Compound & System & Functional & Remark & Result \\
\hline
α-quartz SiO$_2$(0001) with 9.7 geminal OH groups per nm² & etch step (*O)2Si(OH)2 + H2O(g) → (*O)Si(OH)3 + *OH (H2O breaking the Si-O back bond), in-plane supercell area: 1.44 nm2 & rev-vdW-DF2//r2SCAN+rVV10 & r2SCAN+rVV10 missed its lab check on barriers & intrinsic activation energy (relative to the adsorbed reactant) 1.91 eV; transition-state energy vs. reactants at infinite separation 1.41 eV; activation barrier in the reverse direction 1.06 eV \\
clean (110) surface of Mo & reaction OMe* → O* + CH3* (ligand's decomposition on a metal; following MeOH → OMe* + H), 1.12 nm² simulation cell & RPBE//r2SCAN+rVV10 & a structure isn't fully relaxed & E$_a$ 1.17 eV; ΔE‡_rev 2.48 eV \\